LAK on r²SCAN geometries predicts that an O atom (bonded to 1 In, 1 Ga and 2 Zn; 3.77 Å from the defect) at an O vacancy holding one H (charge -1; as H on metal; the missing O was bonded to 1 In, 1 Ga and 2 Zn; nearest metals Ga at 1.9 Å, In at 2.2 Å, Zn at 2.2 Å, Zn at 2.7 Å and Zn at 3.6 Å) in non-crystalline InGaZnO4 formed by cooling at 270 kelvin per picosecond (remark: such values missed their lab check; a learned potential made the glass; it may ionize in a larger cell; metals trap two of the electrons, and in HSE06 such forms are almost never as stable as charge +1) has a C_Q(¹⁷O) of -2.38 MHz.